Formula	System	Method	Remark	AR_↑ [fΩ m²]	Spin-down channel area-specific resistance [fΩ m²]
Σ51 (117)[1-10] symmetric tilt grain boundary in CsCl-type RuAl	-	PBEsol + Landauer transport	the same calculation in r2SCAN missed its lab check on pure metals' clean boundaries; its magnetic state is unsure	1.19	1.18
Mn at the Σ3(111)[1-10] symmetric tilt CTB of fcc Cu	substitutional at Cu site, 1.51 solute atoms/nm²	LDA + Landauer transport	the same calculation in r2SCAN missed its lab check on pure metals' clean boundaries; the solute hardly binds there; the solute's site lies off the boundary plane; what a magnetic solute adds depends strongly on the functional; may not be converged	0.0917	0.391